DFT results

compound  case  theory  remark  theoretical change in the band gap on doping (between the host-like band edges) [eV]
Fd-3m germanium host with gallium impurities at 3.12% occupancy of the Ge site (1.4×10²¹ cm⁻³)  regularly spaced neutral dopants, constrained to the pristine r2SCAN cell, no SO coupling, CBM assigned to the L point  r²SCAN  the same calculation in HSE06 missed its lab check; the band edge that is followed isn't the host's outermost in this method  -0.029